According to r2SCAN+rVV10, the reaction MeOH → OMe* + H* (dissociative adsorption) on uncovered AlN(10-10) surface (in-plane supercell area 0.93 nm²) has a length of the new H-N bond in the product of 1.02 Å and a length of the new O-Al bond in the product of 1.71 Å.